transition-state theory on rev-vdW-DF2//r2SCAN+rVV10 (no better than guessing on published processes) predicts that the initial uptake of tris(methylcyclopentadienyl)yttrium with no inhibitor on pristine W(110) compared to a-HfO2 with a surface OH density of 6.7 per nm² (precursor gas at 10 Pa) (remark: this method missed its lab check on sticking probabilities; first steps on ideal surfaces, not a film's selectivity; one patch of a glass that a learned potential made; this approach missed its lab check on selectivity; uptake on W(110) may be too high) has a log10 of the ratio of the uptake rate on W(110) to that on HfO2 at 150 °C of 0.0, a log10 of the ratio of the uptake rate on W(110) to that on HfO2 at 250 °C of 0.0 and a log10 of the ratio of the uptake rate on W(110) to that on HfO2 at 350 °C of 0.4.